Calculated properties

Within PBEsol, Sc2SiGeO7 (space group Cm) (remark: doubtful: the cell and its end members may not have kept one structure) is found to have a mixing enthalpy with respect to C2/m Sc2Si2O7 and C2/m Sc2Ge2O7 of 4.389 meV per atom.